{"formula": "amorphous form of InGaZnO4", "case": "O atom (bonded to 1 Ga and 3 Zn; 3.97 Å from the defect) at interstitial H (charge +1; as a hydroxyl; nearest metals Zn at 2.4 Å, Zn at 2.5 Å, Zn at 2.5 Å, In at 2.7 Å and Ga at 2.9 Å)", "xc": "HSE06 on r2SCAN geometries", "remark": "such values missed their lab check; a learned potential made the glass", "¹⁷O C_Q [MHz]": -2.56}